1. dissociation of Si(CH3)2(OC(CF3)(CHC(CF3)(O)))* into Si(CH3)(OC(CF3)(CHC(CF3)(O)))* and CH3* on Ru(0001): RPBE//rev-vdW-DF2 activation energy from the adsorbed reactant 0.30 eV
2. *MoO(C6H6) → *Mo(C6H6) + *O over Mo(111): r2SCAN+rVV10//rev-vdW-DF2 (remark: the same calculation in rev-vdW-DF2 missed its lab check) activation energy from the adsorbed reactant 0.81 eV